Crystal  System  Functional  Remark  Highest energy along the proposed pathway minus the clean-surface value, both relative to the gas phase [eV]
reaction Cu(Me-amd)* → Cu(CH3NC(CH3)NCH2)* + H* on Al-terminated θ-CuAl2(001) precovered with 15.7 Al per nm²  1.46 nm² cell, Me-amd: N,N'-dimethylacetamidinate  rev-vdW-DF2  this method missed its lab check on clean surfaces' barriers; the surface itself rearranges; the clean surface was searched harder than the layer; no saddle was found on the path; the clean surface's value is doubtful  0.46
the reaction MoBr4* → MoBr3* + Br* on Mo(110) precovered with 23.2 B per nm²  1.12 nm² cell  rev-vdW-DF2  this method missed its lab check on clean surfaces' barriers; the clean surface's value is doubtful; no saddle was found on the path  4.87
reaction Ir(C2H4)2(Cp)* → Ir(C2H4)(Cp)* + C2H4* on Ir(111) precovered with 1.2 (Cp) per nm²  1.61 nm² cell  optB88-vdW//rev-vdW-DF2  the same calculation in rev-vdW-DF2 missed its lab check on clean surfaces' barriers; no saddle was found on the path; it binds differently on the clean surface; the clean surface's value is doubtful  0.51
the reaction SiH3CH3* → SiH2CH3* + H* on Ni/Si-terminated NiSi(111) precovered with 1.9 (EtCp) per nm²  1.54 nm² cell  r²SCAN+rVV10//rev-vdW-DF2  the same calculation in rev-vdW-DF2 missed its lab check on clean surfaces' barriers; no saddle was found on the path; it binds differently on the clean surface; the clean surface's cell may differ in width  -0.11
elementary step RhF4* → RhF3* + F* on RhAl(110) (Al/Rh termination, C precoverage 7.9 nm⁻²)  1.01 nm² cell  optB88-vdW//rev-vdW-DF2  the same calculation in rev-vdW-DF2 missed its lab check on clean surfaces' barriers; the layer has a lower arrangement that the search missed; the surface itself rearranges; counts from the reactant's rearranged layer; may include a further rebuilding of the surface; the layer is metastable; no saddle was found on the path; further bonds break past the saddle  -2.75